DFT results

At the LDA level, Nb14PtSn (space group Cmmm) shows a density of states N(E) averaged over approximately EF ± 0.4 eV of 1.043 states/eV per atom.
According to PBEsol, Ba5Bi3 (space group P63/mcm) has a density of states N(E) averaged over approximately EF ± 0.4 eV of 0.533 states/eV per atom.
According to LDA, TaSn2S3Se3 (space group Cm) (remark: doubtful: the average over energy may be far from the value at the Fermi level itself, and can even change the other way) has a density of states N(E) averaged over approximately EF ± 0.4 eV of 0.281 states/eV per atom.
According to r²SCAN, Cl substituting for F in AgCrTeF2 (space group P2/m) (1-in-12 replacement) has a density of states N(E) averaged over approximately EF ± 0.4 eV of 0.202 states/eV per atom, a DOS spin polarization near EF of 49.27 %, a total spin magnetic moment of the cell of 20.39 μB and a largest single-site spin moment (m_max) of 2.958 μB.